Calculated properties

r2SCAN meta-GGA gives Ag3Sb4S8 (C2/m) a states at Fermi level with spin-orbit coupling of 0.43 per eV per atom. r2SCAN meta-GGA predicts that Hf4MoAu3 (P4/mmm, no. 123) has a states at Fermi level with spin-orbit coupling of 0.81 per eV per atom. r2SCAN meta-GGA predicts that Hf2Ti4C3P3 (C2/c, no. 15) has a states at Fermi level with spin-orbit coupling of 0.55 per eV per atom and a cohesive energy with spin-orbit coupling of 6.44 eV/atom. r2SCAN meta-GGA predicts that MgPt15Zn4 (P4/mmm, no. 123) has a states at Fermi level with spin-orbit coupling of 0.96 per eV per atom and a cohesive energy with spin-orbit coupling of 4.63 eV/atom. r2SCAN meta-GGA predicts that TaNb6Ge (R-3m, no. 166) has a states at Fermi level with spin-orbit coupling of 0.77 per eV per atom. r2SCAN meta-GGA predicts that Y5RuIr2 (Pbam, no. 55) has a states at Fermi level with spin-orbit coupling of 0.62 per eV per atom and a cohesive energy with spin-orbit coupling of 5.48 eV/atom. r2SCAN meta-GGA gives HfOs2 Laves phase a states at Fermi level with spin-orbit coupling of 0.77 per eV per atom and a cohesive energy with spin-orbit coupling of 7.67 eV/atom. r2SCAN meta-GGA gives CaYbZn4 (Imm2) a states at Fermi level with spin-orbit coupling of 0.88 per eV per atom. r2SCAN+rVV10 gives La4GeSbSe2 (P2/m, no. 10) a states at Fermi level with spin-orbit coupling of 0.29 per eV per atom. r2SCAN meta-GGA gives Zr4SnAsN2 (P-6m2, no. 187) a states at Fermi level with spin-orbit coupling of 0.32 per eV per atom. r2SCAN meta-GGA predicts that YbS2 (P-1, no. 2) has a states at Fermi level with spin-orbit coupling of 1.34 per eV per atom. r2SCAN meta-GGA gives HfVMn4 (R3m, no. 160) a states at Fermi level with spin-orbit coupling of 0.76 per eV per atom and a cohesive energy with spin-orbit coupling of 3.97 eV/atom.